Computed values

* MoSe2, sheet, +1.5% biaxial strain in its plane: MS2 conduction band minimum below the vacuum level 4.18 eV
* ZrTe2, two-dimensional crystal: DFT (PBE) conduction band minimum below the vacuum level 5.17 eV
* As2Te2Se, two-dimensional crystal: revPBE conduction band minimum below the vacuum level 3.87 eV
* MoW3S7Te, two-dimensional crystal, -2.4% biaxial strain in its plane: PW91 (remark: doubtful) conduction band minimum below the vacuum level 3.54 eV
* TiHf3SSe7, two-dimensional crystal: DFT (PBEsol) conduction band minimum below the vacuum level 5.31 eV
* GaLiI4, two-dimensional crystal: DFT (PBE) conduction band minimum below the vacuum level 5.09 eV
* ordered Ti0.5Zr0.5Se2, two-dimensional crystal: hybrid DFT (HSE06) (remark: doubtful: the step to a band edge, which was taken from another method's bands, may not hold here) conduction band minimum below the vacuum level 5.20 eV
* WAsBr, two-dimensional crystal: rev-vdW-DF2 (remark: doubtful) conduction band minimum below the vacuum level 5.01 eV
* BiSnSbTe4, two-dimensional crystal: DFT (PBE) conduction band minimum below the vacuum level 4.35 eV
* PbBi2Se4, sheet, +1% uniaxial strain in its plane, at right angles to a shortest lattice vector: WC conduction band minimum below the vacuum level 5.15 eV
* MoSTe, sheet: PW91+SOC (remark: doubtful) conduction band minimum below the vacuum level 3.47 eV
* InS, sheet: DFT (PBE) conduction band minimum below the vacuum level 4.65 eV